Formula; Symmetry; Case; Functional; Energy relative to the unstrained cell [meV/atom]; Mean in-plane stress, positive in tension [GPa]
Cu2HgSnSe2S2; No. 42; biaxial ε∥ = -1.6%, (001) plane; r²SCAN; 2.649; -1.099